- Pd2 Pt1 Te6 [C2/m, #12]: r²SCAN+rVV10 (remark: elastically unstable) density 8.12 g cm⁻³
- Ca8Rh2Ag [Cm]: r²SCAN stiffness coefficient c44 10.2 GPa, stiffness coefficient c55 13.5 GPa, stiffness coefficient c66 3.8 GPa, stiffness coefficient c15 -6.0 GPa, stiffness coefficient c25 0.3 GPa, stiffness coefficient c35 4.6 GPa
- I4 Li1 Pb1 Rb1 [P21/m, #11]: r²SCAN+rVV10 Li quadrupolar coupling constant CQ (absolute value) 0.014 MHz, highest nuclear quadrupole resonance frequency of lithium 0.007 MHz, main component Vzz of the EFG tensor at Pb 18.4 ×10²¹ V/m², Pb-site field-gradient asymmetry parameter 0.66
- Br4 Cd1 Mn1 [R-3m, #166]: r²SCAN+U+rVV10 shifted to the HSE06 gap photon energy at which the direct absorption coefficient reaches 1 μm⁻¹ 4.63 eV, calculated onset energy in excess of the band gap Eg 0.72 eV, photon energy at which the direct absorption coefficient reaches 10 μm⁻¹ 5.13 eV, direct optical absorption coefficient α at λ = 589 nm 0.00 per μm, theoretical maximum power conversion efficiency of a 0.5 μm thick solar cell from direct absorption 0.0 %
- Mo2 Pt1 Rh6 [C2/m, #12]: r²SCAN average Bader volume of Mo 12.5 Å3, average Bader volume of Rh 14.4 Å3, average Bader volume of Pt 16.5 Å3
- Np2S3 [Pnma]: HSE calculated VBM–CBM gap 0.4 eV
- Ba6 N1 P2 Pd1 [P21/c, #14]: r²SCAN+rVV10 ΔHf -0.9 eV/atom
- Ba2 Ga3 Ge1 In4 [P-4m2, #115]: r²SCAN Drude plasma frequency 4.27 eV, rms band velocity at the Fermi level 8.63 ×10⁵ m/s, electrical resistivity times electron MFP 25.1 ×10⁻¹⁶ Ω m², minimum plasma frequency 2.04 eV, maximum plasma frequency 5.02 eV, product of bulk resistivity and mean free path (ρ0λ) along the optimal axis 18.6 ×10⁻¹⁶ Ω m²